r2SCAN run on LaPd2Al2 (space group P4/nmm) finished: ρ (I ∥ a) at 300 K = 42 micro-ohm cm, electrical resistivity along the c axis at 300 K = 120 micro-ohm cm
r2SCAN run on KH2PO3S (space group Cm) finished: axial strain εa (%) at a volume strain of 1% = 0.38, percent change in lattice parameter b per 1% change in volume = 0.19, percent c-axis strain at 1% volumetric strain = 0.45
r2SCAN run on half-Heusler TaFeSb (space group F-43m) finished: largest squared electromechanical coupling factor for thickness-shear vibration = 8.9 %, highest transverse thin-film piezoelectric coefficient e31,f = 2.03 C/m2, maximum piezoelectric energy-harvesting figure of merit (FOM) = 13.0 GPa
r²SCAN + spin-orbit coupling run on C6H12Li2O12S2 (space group P-1), positive charge carriers (holes) (remark: The holes are so heavy that they may hop rather than move in bands, which the calculation assumes) finished: thermopower S with 1e+18 carriers/cm³ at 600 K = 758 uV/K, thermopower S with 1e+19 carriers/cm³ at 600 K = 560 uV/K, thermopower S with 1e+20 carriers/cm³ at 600 K = 360 uV/K, thermopower S with 1e+21 carriers/cm³ at 600 K = 150 uV/K
r²SCAN+U run on Ba3Hf2VO9 (space group C2/m) finished: average phonon frequency of the Ba atoms = 111 cm-1, average phonon frequency of the Hf atoms = 165 cm-1, average phonon frequency of the V atoms = 295 cm-1, average phonon frequency of the O atoms = 384 cm-1
r2SCAN run on Zr2RuPdSb2 (space group I-42d) finished: largest ωLO among the polar modes = 251 cm-1
r2SCAN run on KNiIO6 (space group P312), temp. 300 K finished: wavenumber below which vibrational modes carry 50% of the heat current = 86 cm-1, wavenumber below which vibrational modes carry 90% of the heat current = 255 cm-1
r2SCAN run on beta-BiF3 (remark: without LO-TO splitting) finished: highest-frequency Γ mode without LO–TO splitting = 460 cm-1